{"compound": "monoclinic Ba₂BiSbO₆", "system": "germanium-for-bismuth substitution (Ge_Bi), substitution level 1/4", "method": "PET-OMat-S (machine-learned potential)", "substitution energy [eV]": 0.24}
{"compound": "NaAgF₂", "space_group": "R3̄m", "system": "mercury-for-sodium substitution (Hg_Na), substitution level 1/7", "method": "DFT-LDA", "remark": "doubtful: it includes the strain energy of another functional's geometry", "substitution energy [eV]": 4.59}
{"compound": "YZnGa₅", "space_group": "P4/mmm", "system": "tin-for-gallium substitution (Sn_Ga) (11-fold site), substitution level 1/20", "method": "r2SCAN+SOC", "remark": "doubtful: it includes the strain energy of another functional's geometry", "substitution energy [eV]": 0.47}
{"compound": "ilmenite-type ZnGeO₃", "space_group": "R3̄", "system": "palladium-for-zinc substitution (Pd_Zn), substitution level 1/8", "method": "GGA-PBEsol", "substitution energy [eV]": 3.63}
{"compound": "SnW₂MoS₈", "space_group": "P6̄m2", "system": "arsenic-for-sulfur substitution (As_S) (site 2 of 4), substitution level 1/24", "method": "r2SCAN+rVV10", "remark": "doubtful: it includes the strain energy of another functional's geometry", "substitution energy [eV]": 1.98}
{"compound": "In₅Ga₂Te₅Se₂", "space_group": "Cm", "system": "bismuth-for-indium substitution (Bi_In) (site 4 of 5), substitution level 1/15", "method": "PET-MAD-S 1.6 (machine-learned potential)", "substitution energy [eV]": 0.44}
{"compound": "Tl₃TiOF₅", "space_group": "P1", "system": "niobium-for-titanium substitution (Nb_Ti), substitution level 1/4", "method": "r²SCAN", "substitution energy [eV]": 2.20}
{"compound": "Pd13Ag3", "space_group": "Amm2", "system": "Au substituting for Pd (site 5 of 7), 1 in 26", "method": "r²SCAN", "substitution energy [eV]": -0.23}
{"compound": "V₂Ru", "space_group": "I4/mmm", "system": "palladium-for-ruthenium substitution (Pd_Ru), substitution level 1/9", "method": "MACE-MPA-0 (machine-learned potential)", "substitution energy [eV]": 1.17}
{"compound": "ScRuGa5", "space_group": "P4/mmm", "system": "Hf substituting for Sc, 1 in 4", "method": "HSE", "substitution energy [eV]": 0.45}
{"compound": "AgZn₂GaO₄", "space_group": "I4̄2m", "system": "calcium-for-silver substitution (Ca_Ag), substitution level 1/4", "method": "optB88-vdW", "remark": "doubtful: it includes the strain energy of another functional's geometry", "substitution energy [eV]": -5.17}
{"compound": "In₃Se₄", "space_group": "R3̄m", "system": "magnesium-for-indium substitution (Mg_In) (3-fold site), substitution level 1/12", "method": "r2SCAN+rVV10", "substitution energy [eV]": -1.30}
{"compound": "HfNb₂C₂", "space_group": "C2/m", "system": "yttrium-for-hafnium substitution (Y_Hf), substitution level 1/7", "method": "vdW-DF3-opt2", "remark": "doubtful: it includes the strain energy of another functional's geometry", "substitution energy [eV]": 1.04}
{"compound": "Sr₂VN₃", "space_group": "C2/c", "system": "titanium-for-vanadium substitution (Ti_V), substitution level 1/4", "method": "MACE-MPA-0 (machine-learned potential)", "substitution energy [eV]": 0.14}
{"compound": "CsCl-type RhAl", "system": "germanium-for-rhodium substitution (Ge_Rh), substitution level 1/32", "method": "HSE", "remark": "doubtful", "substitution energy [eV]": 4.62}
{"compound": "YMn₂Pd₉", "space_group": "P4/mmm", "system": "zinc-for-palladium substitution (Zn_Pd) (site 2 of 4), substitution level 1/18", "method": "r²SCAN", "remark": "not the ground state", "substitution energy [eV]": -0.85}
{"compound": "SrAu₂Ga", "space_group": "P6₃/mmc", "system": "silver-for-gold substitution (Ag_Au), substitution level 1/16", "method": "GGA-PBEsol", "substitution energy [eV]": 0.53}
{"compound": "Ti₂GaC MAX phase", "system": "nitrogen-for-carbon substitution (N_C), substitution level 1/8", "method": "GGA-PBEsol", "substitution energy [eV]": -2.27}
{"compound": "K2H2AlOF5", "space_group": "Cmcm", "system": "In substituting for Al, 1 in 4", "method": "HSE", "substitution energy [eV]": 4.65}
{"compound": "In2Ga3Al3P8", "space_group": "Pm", "system": "Zn substituting for In (site 1 of 2), 1 in 4", "method": "GGA-PBEsol", "substitution energy [eV]": 0.48}
{"compound": "Cd₂SSe", "space_group": "Pm", "system": "indium-for-cadmium substitution (In_Cd) (site 1 of 6), substitution level 1/12", "method": "PET-OMat-S (machine-learned potential)", "substitution energy [eV]": 0.44}
{"compound": "C15 TiCo₂", "space_group": "Fd3̄m", "system": "molybdenum-for-cobalt substitution (Mo_Co), substitution level 1/16", "method": "GGA-PBEsol", "substitution energy [eV]": 0.72}
{"compound": "Pd₂Sn₃", "space_group": "P6₃/mmc", "system": "indium-for-palladium substitution (In_Pd), substitution level 1/12", "method": "r²SCAN", "remark": "doubtful", "substitution energy [eV]": 1.54}
{"compound": "β-As2Te3", "space_group": "R-3m", "system": "S substituting for As, 1 in 14", "method": "r2SCAN+D3(BJ)", "substitution energy [eV]": 0.69}
{"compound": "Sn₄SeTe₃", "space_group": "P2/c", "system": "antimony-for-selenium substitution (Sb_Se), substitution level 1/4", "method": "r²SCAN", "remark": "doubtful: the cells may differ in a second way, such as a distortion that only some of them made, so their differences needn't come from the stated change", "substitution energy [eV]": 0.62}
{"compound": "Pt3Bi2Se2", "space_group": "I213", "system": "Pb substituting for Pt, 1 in 12", "method": "r2SCAN+SOC", "remark": "doubtful: it includes the strain energy of another functional's geometry", "substitution energy [eV]": 1.23}
{"compound": "Cr₃Ni", "space_group": "Pm3̄n", "system": "zinc-for-nickel substitution (Zn_Ni), substitution level 1/8", "method": "r²SCAN", "substitution energy [eV]": 0.35}
{"compound": "NbAu₂", "space_group": "P6/mmm", "system": "cobalt-for-gold substitution (Co_Au), substitution level 1/18", "method": "TPSS", "remark": "doubtful: it includes the strain energy of another functional's geometry", "substitution energy [eV]": 0.27}
{"compound": "MgLaSn", "space_group": "P6₃/mmc", "system": "silver-for-magnesium substitution (Ag_Mg), substitution level 1/12", "method": "mBEEF", "remark": "doubtful: it includes the strain energy of another functional's geometry", "substitution energy [eV]": -0.26}
{"compound": "Mg₃CdSe₄", "space_group": "P4̄3m", "system": "antimony-for-selenium substitution (Sb_Se), substitution level 1/16", "method": "DFT-LDA", "remark": "doubtful: it includes the strain energy of another functional's geometry", "substitution energy [eV]": 3.14}
{"compound": "GeSiC", "space_group": "I4̄m2", "system": "phosphorus-for-silicon substitution (P_Si), substitution level 1/10", "method": "r²SCAN", "substitution energy [eV]": 1.09}
{"compound": "chalcopyrite ZnSnAs₂", "system": "titanium-for-tin substitution (Ti_Sn), substitution level 1/8", "method": "HSE", "substitution energy [eV]": -0.28}